Simulation summary

Compound & Space group & System & observed & Functional & Remark & Electron effective mass [m_e] \\
\hline
MgAgAs-type TiPtGe & - & +0.75% uniaxial strain along [110] & - & rSCAN & doubtful & 0.56 \\
In3Al3Sb2As4 & P3m1 & - & - & DFT (r2SCAN) & - & 0.06 \\
AgHSe & Cc & - & - & WC & - & 0.19 \\
hcp argon & P6$_{3}$/mmc & - & Ar (solid, Fm-3m): electron mass 0.5 m_e (from Wannier series of Xe impurity, impurity exciton spectra) & HSEsol & - & 0.60 \\